Calculated properties

| crystal | theory | remark | result |
|---|---|---|---|
| amorphous Ge–Sb–Te–Se (26 at.% Ge, 29 at.% Sb, 24 at.% Te and 21 at.% Se) | r2SCAN with HSE06's shift | a learned potential made the glass; this method failed a lab check: Tauc gap, between like materials | calculated Tauc band gap 0.568 eV |
| amorphous Hf54Ti46 oxide | r2SCAN with HSE06's shift | a learned potential made the glass | calculated Tauc band gap 4.248 eV; n(633 nm) 2.229 |
| amorphous Al$_{0.64}$Ti$_{0.16}$Hf$_{0.13}$La$_{0.07}$O$_x$ | r2SCAN with HSE06's shift | a learned potential made the glass | calculated Tauc band gap 4.432 eV; n(633 nm) 1.909 |
| amorphous Si$_{0.66}$Al$_{0.12}$P$_{0.12}$Y$_{0.1}$O$_x$ | r2SCAN with HSE06's shift | a learned potential made the glass | calculated Tauc band gap 6.756 eV; n(633 nm) 1.539 |
| amorphous Al$_{0.61}$Zr$_{0.22}$Hf$_{0.11}$Si$_{0.06}$O$_x$ | r2SCAN with HSE06's shift | a learned potential made the glass | calculated Tauc band gap 5.618 eV; n(633 nm) 1.852 |
| amorphous Al$_{0.63}$Si$_{0.37}$O$_x$ | r2SCAN with HSE06's shift | a learned potential made the glass | calculated Tauc band gap 6.090 eV; n(633 nm) 1.607 |
| amorphous Ge16In12Te72 | r2SCAN with HSE06's shift | a learned potential made the glass; this method failed a lab check: Tauc gap, between like materials | calculated Tauc band gap 0.638 eV |
| amorphous Ta$_{0.73}$Al$_{0.27}$O$_x$ | r2SCAN with HSE06's shift | a learned potential made the glass | calculated Tauc band gap 4.754 eV; n(633 nm) 1.991 |
| amorphous Ga–As–Se–S (21 at.% Ga, 43 at.% As, 9 at.% Se and 27 at.% S) | r2SCAN with HSE06's shift | a learned potential made the glass; this method failed a lab check: Tauc gap, between like materials | calculated Tauc band gap 1.440 eV |
| amorphous Ge–Si–Te–Se (25 at.% Ge, 9 at.% Si, 16 at.% Te and 50 at.% Se) | r2SCAN with HSE06's shift | a learned potential made the glass; this method failed a lab check: Tauc gap, between like materials | calculated Tauc band gap 1.173 eV |
| amorphous Ta$_{0.72}$W$_{0.28}$O$_x$ | r2SCAN with HSE06's shift | a learned potential made the glass | calculated Tauc band gap 4.189 eV; n(633 nm) 2.049 |
| amorphous Zr$_{0.71}$Sr$_{0.2}$Hf$_{0.09}$O$_x$ | r2SCAN with HSE06's shift | a learned potential made the glass | calculated Tauc band gap 5.297 eV; n(633 nm) 2.066 |
| amorphous Al$_{0.63}$Zr$_{0.37}$O$_x$ | r2SCAN with HSE06's shift | a learned potential made the glass | calculated Tauc band gap 5.493 eV; n(633 nm) 1.904 |
| amorphous Hf-Al-Zr-O-N (cation ratio Hf:Al:Zr = 49:29:22, N/(N+O) = 0.45) | r2SCAN with HSE06's shift | a learned potential made the glass | calculated Tauc band gap 3.368 eV; n(633 nm) 2.353 |
| amorphous Al-Si-B-O-N (cation ratio Al:Si:B = 49:28:23, N/(N+O) = 0.25) | r2SCAN with HSE06's shift | a learned potential made the glass | calculated Tauc band gap 5.434 eV; n(633 nm) 1.706 |
| amorphous Ge–Sb–Te–S (7 at.% Ge, 19 at.% Sb, 44 at.% Te and 30 at.% S) | r2SCAN with HSE06's shift | a learned potential made the glass; this method failed a lab check: Tauc gap, between like materials | calculated Tauc band gap 0.791 eV |
| amorphous Ge–As–Se (34 at.% Ge, 21 at.% As and 45 at.% Se) | r2SCAN with HSE06's shift | a learned potential made the glass; this method failed a lab check: Tauc gap, between like materials | calculated Tauc band gap 1.211 eV |
| amorphous Al$_{0.54}$Hf$_{0.36}$La$_{0.1}$O$_x$ | r2SCAN with HSE06's shift | a learned potential made the glass | calculated Tauc band gap 5.798 eV; n(633 nm) 1.893 |
| amorphous Zr82La18 oxynitride with 42% N | r2SCAN with HSE06's shift | a learned potential made the glass | calculated Tauc band gap 3.136 eV; n(633 nm) 2.503 |
| amorphous AlHfZrO$_x$ (Al:Hf:Zr = 81:14:5) | r2SCAN with HSE06's shift | a learned potential made the glass | calculated Tauc band gap 5.651 eV; n(633 nm) 1.781 |
| amorphous Sn$_{0.52}$Zn$_{0.4}$W$_{0.08}$O$_x$ | r2SCAN with HSE06's shift | a learned potential made the glass | calculated Tauc band gap 2.703 eV; n(633 nm) 2.084 |
| amorphous Si-Al-Zr-O-N (cation ratio Si:Al:Zr = 76:17:7, N/(N+O) = 0.73) | r2SCAN with HSE06's shift | a learned potential made the glass | calculated Tauc band gap 3.704 eV; n(633 nm) 1.995 |
| amorphous HfAlO$_x$ (Hf:Al = 77:23) | r2SCAN with HSE06's shift | a learned potential made the glass | calculated Tauc band gap 5.549 eV; n(633 nm) 2.021 |
| amorphous Ta$_{0.53}$La$_{0.47}$O$_x$ | r2SCAN with HSE06's shift | a learned potential made the glass | calculated Tauc band gap 5.135 eV; n(633 nm) 2.075 |